Simulation summary

tetrataenite (FeNi), (110) face, 7.0-Å-thick slab by DFT (PBEsol) → mean NN distance 2.431 Å, height difference between the highest and lowest nuclei in the film 5.217 Å, shortest interatomic distance d_min 2.422 Å